First-principles data

According to r2SCAN meta-GGA, SrLa2O4 [R-3m] has a net moment of 0.00 μB/atom.

At the r2SCAN meta-GGA level, KThF$_5$ [P2$_1$2$_1$2$_1$] shows a net moment of 0.00 μB/atom.

At the r2SCAN meta-GGA level, YMn2As2 [P-3m1] shows a net moment of 0.00 μB/atom.

According to r²SCAN+rVV10, RbFe2Cl2F5 [P4/mbm] has a net moment of 0.00 μB/atom.

At the r2SCAN meta-GGA level, Li$_2$FeSi [F-43m] shows a net moment of 0.00 μB/atom.

According to r2SCAN meta-GGA, K2BeC4 [I-42d] has a net moment of 0.00 μB/atom.

According to r2SCAN meta-GGA, Cs4PdHgSb2 [C2/m] has a net moment of 0.00 μB/atom.

According to r2SCAN meta-GGA, LaPd$_5$ [P6/mmm] has a net moment of 0.00 μB/atom.

According to r2SCAN meta-GGA, RaMnAs$_2$ [Pmm2] has a net moment of 0.00 μB/atom.

According to r2SCAN meta-GGA, Co3FeSe8 [R-3] has a net moment of 0.25 μB/atom.

At the r2SCAN meta-GGA level, Cs2KTlF6 [Fm-3m] shows a net moment of 0.00 μB/atom.

According to DFT (PBE), AgAuF8 [C2/m] has a net moment of 0.20 μB/atom.

At the r²SCAN+rVV10 level, GeVO$_4$ [I4$_1$md] shows a net moment of 0.00 μB/atom.

According to r2SCAN meta-GGA, kutnohorite CaMn(CO$_3$)$_2$ has a net moment of 0.00 μB/atom.

At the r²SCAN+rVV10 level, Li6NiCl8 [Fm-3m] shows a net moment of 0.00 μB/atom.

At the r²SCAN+U level, Mn2VF6 [C2/m] shows a net moment of 0.00 μB/atom.

According to r2SCAN meta-GGA, CsYMo$_2$O$_8$ [P-3m1] has a net moment of 0.00 μB/atom.

At the r2SCAN meta-GGA level, Mn$_2$Fe$_4$AlS$_8$ [Amm2] (remark: the magnetic order is undecided) shows a net moment of 0.60 μB/atom.

At the r²SCAN+U level, MnNb3O6 [C2/m] shows a net moment of 0.00 μB/atom.

According to r2SCAN meta-GGA, ordered Cs$_{0.25}$Li$_{0.75}$Cl [I-4m2] has a net moment of 0.00 μB/atom.

According to r2SCAN meta-GGA, Cu3Ge [Fm-3m] has a net moment of 0.00 μB/atom.

According to DFT (PBE), Cr$_3$CoSb$_4$ [P6$_3$/mmc] has a net moment of 0.05 μB/atom.

According to r2SCAN meta-GGA, HfMn [Pm-3m] has a net moment of 1.19 μB/atom.

At the r2SCAN meta-GGA level, TlSnI₃ [Cmcm] shows a net moment of 0.00 μB/atom.